Calculated properties

[r2SCAN+rVV10] amorphous SiO2 with 4.1 OH per nm², reaction O-H* + SiMe2(NMe2)2 → O-SiMe2(NMe2)* + HNMe2 (first ligand exchange), 1.45 nm² cell (remark: one patch of a glass that a learned potential made; the saddle covers only a later part of the step): ZPE(TS) − ZPE(initial state of the path) = 0.05 eV, ZPE(TS) − ZPE(separated reactants) = 0.03 eV
[r2SCAN+rVV10] otherwise H-covered Si(110), reaction Ge2H6(g) → Ge2H5* + H* (dissociative adsorption) at two top atoms that surface each other across a trough (bare Si and bare Si), 1.25 nm² cell: zero-point energy correction to the activation energy from the adsorbed state = -0.02 eV, ZPE(TS) − ZPE(separated reactants) = -0.01 eV, zero-point vibrational contribution to ΔE_ads in the pre-reaction state = 0.02 eV, ΔE_ZPE of the product state, referenced to the separated reactants = 0.05 eV
[r2SCAN+rVV10] Si0.5Ge0.5(100)-2×1 capped with one H per dimer atom, etch step (*Ge)2(*SiH)GeH + HF(g) → (*Ge)2GeHF + *SiH2 (HF breaking the Ge-Si dimer bond), 1.22 nm² supercell (remark: one random arrangement of the alloy): zero-point correction to the activation barrier from the adsorbed state = -0.07 eV, ΔZPE of the transition state relative to the separated reactants = -0.02 eV, change in zero-point energy on adsorption, before reaction = 0.04 eV, zero-point contribution to the reaction energy, referenced to the separated reactants and taken to the product = 0.02 eV